Computed values

[r2SCAN] sapphire (alumina), Be_Al center, lowest-energy configuration for each charge state (remark: the supercell may bias an open shell's anisotropy; not checked against measurements): minimum principal component of the elastic dipole tensor for q = 0 (positive = expansive) = -3.5 eV, second-largest principal component of the elastic dipole tensor for charge state 0 (positive if the defect expands the lattice) = -1.3 eV, maximum eigenvalue of the elastic dipole tensor Pij for q = 0 (positive = expansive) = 4.9 eV
[harmonic transition-state theory on optB88-vdW//rev-vdW-DF2] the reaction Ru(dmbd)(CO)3* → Ru(dmbd)(CO)2* + CO* on Ru(0001) precovered with 3.8 NH per nm², 1.59 nm² cell, dmbd: 2,3-dimethylbutadiene (remark: the same calculation in rev-vdW-DF2 missed its lab check on clean surfaces' barriers; may be too fast, as any rise to the separated fragments isn't counted): base-10 logarithm of the forward reaction rate constant in s⁻¹ at 200 °C = 10.8, base-10 logarithm of the forward reaction rate constant in s⁻¹ at 300 °C = 11.2, base-10 logarithm of the forward reaction rate constant in s⁻¹ at 400 °C = 11.5, log10 of the reactive sticking probability at 300 °C, assuming no blocking by the layer = 0.0
[r2SCAN] a-In-Ga-O (cation ratio In:Ga = 3:1), O atom (bonded to 2 In and 1 Ga; 3.44 Å from the defect) at an O vacancy (charge 0; the missing O was bonded to 2 In and 1 Ga; nearest metals Ga at 1.6 Å, In at 2.2 Å, In at 2.6 Å, Ga at 3.0 Å and In at 3.6 Å) (remark: such values missed their lab check; a learned potential made the glass): ¹⁷O quadrupolar coupling constant C_Q = 5.36 MHz, asymmetry ηQ of the quadrupole coupling tensor = 0.40
[HSE06] Be-doped wurtzite GaN with 6.25% cation substitution and compensating N vacancies on 2.08% of N sites, cell and ions relaxed to zero stress, single Ga45Be3N47 SQS cell (remark: not checked against measurements): lattice constant a = 3.170 Å, cell parameter c = 5.165 Å